The point defect Vac_{Mo}⁰ in ordered W₀.₅Mo₀.₅S₂ (space group P6̄m2, #187) ((0001) biaxial strain ε = +2%, 24-atom cell, relative to the pure elements) was studied in DFT-LDA (remark: doubtful: it includes the strain energy of another functional's geometry), where its formation energy equals 7.05 eV.
Within MACE-MPA-0 (machine-learned potential), the point defect Vac_{O}⁰ (site 1 of 2) in ordered Mg₀.₅Zn₀.₅SnO₃ (space group R3, #146) (vs. pure elements, 40 atoms/cell) is found to have a formation energy of 4.30 eV.
Within PET-OMAD-S (machine-learned potential), the point defect Hᵢ⁰ in Y₅Pb₃ (space group P6₃/mcm, #193) (Pb-rich limit, 32-atom supercell) is found to have a formation energy of -0.74 eV.
The point defect Vac_{Cu}⁰ (8-fold site) in NiCu₃Al₄ (space group Pmmm, #47) (vs. pure elements, 32 atoms/cell) was studied in GGA-PBEsol, where its formation energy equals 0.19 eV.
A neutral O interstitial in CsLiSO4 (space group P63) (28-atom cell, from the pure elements) was studied in GGA-PBEsol (remark: doubtful: it includes the strain energy of another functional's geometry), where its formation energy equals 1.74 eV.
The point defect Hᵢ⁰ in hexagonal GeO₂ (Ge-rich limit, 27-atom supercell) was studied in r2SCAN meta-GGA (remark: doubtful: it includes the strain energy of another functional's geometry), where its formation energy equals 1.71 eV.
The point defect Vac_{S}⁰ (site 3 of 4) in NbMo₃S₈ (space group P6̄m2, #187) (vs. pure elements, 36 atoms/cell) was studied in MACE-MPA-0 (machine-learned potential) (remark: doubtful: it includes the strain energy of another functional's geometry), where its formation energy equals 2.32 eV.
Within r²SCAN+D3(BJ)-ATM, the point defect Vac_{O}⁰ (next to 1 Hf, 1 Ti and 1 Zr) in ordered Hf₀.₂₅Ti₀.₂₅Zr₀.₅O₂ (space group C222, #21) (vs. pure elements, 36 atoms/cell) (remark: doubtful: it includes the strain energy of another functional's geometry) is found to have a formation energy of 6.37 eV.
The point defect Vac_{Al}⁰ in MnFe₂Al (space group Immm, #71) (+0.75% biaxial strain in the (100) plane (cubic {110}), 32-atom supercell, referenced to the pure elements) was studied in LAK (remark: doubtful: it includes the strain energy of another functional's geometry), where its formation energy equals 1.79 eV.
The point defect Mn_{Hg}⁰ in CsCl-type MnHg (space group Pm3̄m, #221) (Hg-rich limit, 32-atom supercell) was studied in PW91 (remark: doubtful: it includes the strain energy of another functional's geometry), where its formation energy equals 1.05 eV.
Within PET-OMAD-S (machine-learned potential), the point defect Ge_{Si}⁰ (next to 5 Ge, 4 Mo and 1 W) in ordered W₀.₅Mo₀.₅GeSi (space group P4mm, #99) (vs. pure elements, 24 atoms/cell) is found to have a formation energy of 0.53 eV.
Within PBE+D3(BJ), the point defect Vac_{Sb}⁰ (site 2 of 3) in BiSb₃Te₆ (space group Cm, #8) (vs. pure elements, 30 atoms/cell) is found to have a formation energy of 1.74 eV.
Within PET-OMat-S (machine-learned potential), the point defect Vac_{Os}⁰ in B20 OsSi (Si-rich limit, 32-atom supercell) is found to have a formation energy of -0.44 eV.
The point defect Vac_{Si}⁰ (site 3 of 3) in ordered Ge₀.₈₁₂₅Si₀.₁₈₇₅ (space group Cm, #8) (Ge-rich limit, 32-atom supercell) was studied in r2SCAN meta-GGA (remark: doubtful: it includes the strain energy of another functional's geometry), where its formation energy equals 3.00 eV.
The point defect Vac_{Hf}⁰ (site 1 of 3) in Hf₃Zr₂C₂N₃ (space group Cm, #8) (vs. pure elements, 30 atoms/cell) was studied in PET-OMat-S (machine-learned potential), where its formation energy equals 4.76 eV.
Within GGA-PBE, the point defect Vac_{N}⁰ in rock-salt ZrN (Zr-rich limit, 32-atom supercell) is found to have a formation energy of -0.38 eV.
The point defect Vac_{O}⁰ (site 1 of 3) in ordered Si₀.₂₅Ge₀.₇₅O₂ (space group Immm, #71) (vs. pure elements, 36 atoms/cell) was studied in WC (remark: doubtful: it includes the strain energy of another functional's geometry), where its formation energy equals 4.39 eV.
A neutral Na vacancy (site 1 of 3) in Na5ReO6 (space group C2/m) (36-atom cell, from the pure elements) was studied in SevenNet-0 (machine-learned potential), where its formation energy equals 2.61 eV.
The point defect Ir_{V}⁰ in L12 VIr₃ (V-rich limit, 32-atom supercell) was studied in r2SCAN meta-GGA, where its formation energy equals 3.30 eV.
Within GGA-PBEsol, the point defect Vac_{Ti}⁰ (next to 4 C and 2 N) in Ti₂ZrCN₂ (space group I4mm, #107) (vs. pure elements, 30 atoms/cell) is found to have a formation energy of 6.10 eV.
Within GGA-PBEsol, a neutral Si-on-Sn antisite in Mg2SnSiN4 (space group Ama2) (32-atom cell, from the pure elements) is found to have a formation energy of -2.49 eV.
The point defect Se_{Te}⁰ in a sheet of ordered In₀.₅Ga₀.₅Se₀.₅Te₀.₅ (vs. pure elements, 36 atoms/cell) was studied in r²SCAN+rVV10, where its formation energy equals -0.72 eV.
The point defect Va_{C}⁰ in VNbC₂ (space group R3̄m, #166) (vs. pure elements, 28 atoms/cell) was studied in PET-OMAD-S (machine-learned potential), where its formation energy equals -0.53 eV.
Within SevenNet-0+D3(BJ) (machine-learned potential), the point defect Vac_{Se}⁰ (site 3 of 3) in ordered GaSe₀.₇₅S₀.₂₅ (space group P3m1, #156) ((0001) biaxial strain ε = -2.4%, 32-atom cell, relative to the pure elements) is found to have a formation energy of 2.04 eV.